Formula, Symmetry, Case, Method, Largest shift of a host atom [Å]
orthorhombic MgSiN₂, -, "neutral Mg interstitial (Mgᵢ), 32-atom cell", DFT-PBE, 1.574
Pt3Fe, P4/mmm, "neutral N interstitial, 32-atom cell", DFT-PBE, 0.128
2H-MoSe2, P63/mmc, "neutral Li interstitial, 24-atom cell", PBE+D3(BJ), 0.986
ordered Si₀.₅Sn₀.₅, "Ama2, no. 40", "neutral H at an interstitial site (Hᵢ), 48-atom cell", DFT-r2SCAN, 0.339
Zr₄WC₅, "R3̄m, no. 166", "neutral Zr interstitial (Zrᵢ), 30-atom cell", DFT-PBE, 1.339
KCrS2, R-3m, "neutral S interstitial, 28-atom cell", DFT-PBE, 0.745
In3Al5P8, Cm, "neutral In interstitial, 32-atom cell", DFT-PBEsol, 0.282
GeSi₂, "P3̄m1, no. 164", "neutral Si interstitial (Siᵢ), under -1.2% of biaxial strain in the (0001) plane ({111} on the underlying cubic axes), 54-atom cell", DFT-PBEsol, 0.109
Ga2Al2P3As, Pm, "neutral As interstitial, 32-atom cell", DFT-PBEsol, 0.874
NiCu₂Al₄, "R3m, no. 160", "neutral Ni-on-Al antisite defect (Ni_Al) (site 2 of 4), 28-atom cell", DFT-PBE, 0.105
LaYO3, P3m1, "neutral Li interstitial, 30-atom cell", DFT-PBEsol, 0.354
ordered W₀.₅Mo₀.₅Te₂, "P3̄m1, no. 164", "neutral Te interstitial (Teᵢ), 36-atom cell", rev-vdW-DF2, 1.900
CsCaI₂Br, "Pmmm, no. 47", "neutral Br-on-I antisite defect (Br_I), 30-atom cell", DFT-PBEsol, 0.113
TaWMo₂P₄, "Cm, no. 8", "neutral P interstitial (Pᵢ), 24-atom cell", DFT-PBE, 0.335
wurtzite CdO, -, "neutral Cu at an interstitial site (Cuᵢ), 36-atom cell", DFT-r2SCAN, 1.088
WZrSb₂Cl₂, "P6̄m2, no. 187", "neutral F at an interstitial site (Fᵢ), 24-atom cell", rev-vdW-DF2, 0.158
Ge₃N₄, "I4̄3d, no. 220", "neutral H at an interstitial site (Hᵢ), 28-atom cell", DFT-PBE, 0.117
Ba2CaWO6, I4/m, "neutral Li interstitial, 30-atom cell", DFT (LDA), 0.367
Cd2Zn3S4Se, R3m, "neutral Se interstitial, 40-atom cell", DFT-PBE, 1.255
Pb₃STe₂, "I4/mmm, no. 139", "neutral O at an interstitial site (Oᵢ), 30-atom cell", DFT-PBEsol, 0.541
In₂NP, "R3m, no. 160", "neutral In-site vacancy (V_In) (next to 1 N), 28-atom cell", DFT-PBEsol, 1.482
RbTlTe, "Pnma, no. 62", "neutral Tl interstitial (Tlᵢ), 24-atom cell", DFT-PBEsol, 0.495
rock salt TlBr, -, "neutral H at an interstitial site (Hᵢ), 32-atom cell", DFT-PBE, 0.082
D022 VNi3, I4/mmm, "neutral H interstitial, 36-atom cell", DFT-PBE, 0.070
MgF₂, "Imma, no. 74", "neutral F interstitial (Fᵢ), 24-atom cell", DFT-PBE, 0.939
Tl₄GeSnF₁₂, "P3̄m1, no. 164", "neutral Cu at an interstitial site (Cuᵢ), 36-atom cell", DFT (LDA), 0.432
BN, "P6̄m2, no. 187", "neutral H at an interstitial site (Hᵢ), 36-atom cell", rev-vdW-DF2, 0.390
rock salt GdSb, -, "neutral Gd interstitial (Gdᵢ), 32-atom cell", DFT-PBEsol, 0.309
AsSbSe₃, "Pnma, no. 62", "neutral Se interstitial (Seᵢ), 40-atom cell", rVV10, 1.190
SnSSe, "Imma, no. 74", "neutral Sn interstitial (Snᵢ), 24-atom cell", DFT-r2SCAN, 0.129
ordered Si₀.₅Ge₀.₅, "Cm, no. 8", "neutral Cu at an interstitial site (Cuᵢ), 30-atom cell", DFT-PBEsol, 0.125
TaWS₂Se₂, "P3m1, no. 156", "neutral S interstitial (Sᵢ), 24-atom cell", r2SCAN+rVV10, 1.274